Simulation summary

r²SCAN+rVV10 run on (Na, F) co-substituted perovskite SrTiO3 (1 Na on Sr sites and 1 F on O sites per 4 formula units), lowest arrangement found, stress-free, space group Cm (remark: not checked against measurements) finished: calculated band gap E_g = 2.43 eV
HSE06 on r²SCAN+rVV10 geometries run on polar Pca2₁ ZrO2 containing Sr on 3.12% of cation sites together with compensating O-site vacancies on 1.56% of O sites, (001) film at -3% biaxial strain, one quasi-random Zr31SrO63 cell, uniform polarization reversal with oxygen crossing the cation planes, through Pbcm finished: calculated band gap E_g (at the transition state) = 4.80 eV
LDA run on rutile TiO2 with 1 Zr for Ti in 16 formula units, stress-free, space group Fmmm (remark: not checked against measurements) finished: calculated band gap E_g = 1.87 eV
HSE06 on r²SCAN+rVV10 geometries run on polar Pca2₁ ZrO2 containing Y on 6.25% of cation sites together with compensating O-site vacancies on 1.56% of O sites, (001) film at -2% biaxial strain, one quasi-random Zr30Y2O63 cell, lowest unconstrained path found for polarization reversal in 32 formula units finished: calculated band gap E_g (at the transition state) = 5.23 eV
HSE06 run on orthorhombic Pca2_1 ZrO2 with Gd and Ce on 6.25% and 3.12% of the cation sites and compensating V_O on 1.56% of the O sites, stress-free, one quasi-random Zr29Gd2CeO63 cell (remark: not checked against measurements; 4f levels left out) finished: calculated band gap E_g (counting any defect levels) = 3.78 eV
HSE06 on r²SCAN+rVV10 geometries run on polar Pca2₁ Hf0.5Zr0.5O2 containing Ca on 3.12% of cation sites together with compensating O-site vacancies on 1.56% of O sites, (111) film at -1% biaxial strain, one quasi-random Zr16Hf15CaO63 cell, uniform polarization reversal through the tetragonal structure finished: calculated band gap E_g (at the transition state) = 5.44 eV
LDA run on anatase TiO2 with 1 Mg for Ti and 1 O vacancy in 16 formula units, lowest arrangement found, stress-free, space group Pm (remark: not checked against measurements) finished: calculated band gap E_g = 2.28 eV
LDA run on zinc blende Al0.67Sc0.33N with Zn on 4.17% of the cation sites and Ti on 4.17% of the cation sites, stress-free, one quasi-random Al28Sc16Ti2Zn2N48 cell (remark: the same calculation in HSE06 missed its lab check) finished: calculated band gap E_g (counting any defect levels) = 2.18 eV
r²SCAN+rVV10 run on Ba-doped monoclinic Hf0.5Zr0.5O2 (P21/c) with Ba on 3.12% of cation sites and charge-compensating vacancies on 1.56% of O sites, clamped to the polar phase's (001) plane at -2% biaxial strain, in its own lowest orientation, one quasi-random Zr16Hf15BaO63 cell (remark: not checked against measurements) finished: calculated band gap E_g (counting any defect levels) = 4.28 eV
HSE06 on r²SCAN+rVV10 geometries run on indium- and tantalum-codoped ZrO2, space group Pbcn (No. 60), cation-site fractions 6.25% In and 6.25% Ta, stress-free, one quasi-random Zr28In2Ta2O64 cell (remark: not checked against measurements) finished: calculated band gap E_g (counting any defect levels) = 5.78 eV
HSE06 on r²SCAN+rVV10 geometries run on Y-substituted AlN in the layered hexagonal phase, kept flat, with Y at 16.7% cation-site occupancy, clamped to the wurtzite phase's (0001) plane at +1% biaxial strain, one quasi-random Al40Y8N48 cell (remark: this method missed its lab check) finished: calculated band gap E_g (counting any defect levels) = 3.20 eV
HSE06 run on wurtzite AlN doped with 8.33% Sc on the cation sites, stress-free, one quasi-random Al44Sc4N48 cell (remark: this method missed its lab check) finished: calculated band gap E_g (counting any defect levels) = 5.48 eV
LDA run on monoclinic HfO2, space group P21/c, anion-doped with nitrogen (3.12% of anion sites) and containing 1.56% compensating oxygen vacancies, clamped to the polar phase's (111) plane at -2% biaxial strain, in its own lowest orientation, Hf32O61N2 cell (remark: not checked against measurements; the monoclinic phase is strongly distorted) finished: calculated band gap E_g (counting any defect levels) = 3.38 eV
DD-PBE0 on r²SCAN+rVV10 geometries run on B1 MgO with 6 substitutional Be on the Mg sublattice per 16-formula-unit supercell, lowest arrangement found, stress-free, space group P1 (remark: not checked against measurements; the rock-salt cell is probably only metastable; the rock-salt cell is far from its ideal form) finished: calculated band gap E_g = 7.09 eV
HSE06 run on orthorhombic Pca2_1 HfO2 with Y and Sc on 3.12% and 3.12% of the cation sites and compensating V_O on 1.56% of the O sites, stress-free, one quasi-random Hf30YScO63 cell (remark: not checked against measurements) finished: calculated band gap E_g (counting any defect levels) = 5.16 eV
HSE06 on r²SCAN+rVV10 geometries run on monolayer NbOCl2 (NbOI2 type), at +4% biaxial strain, relaxed from a polar start (remark: not checked against measurements) finished: calculated band gap E_g = 2.07 eV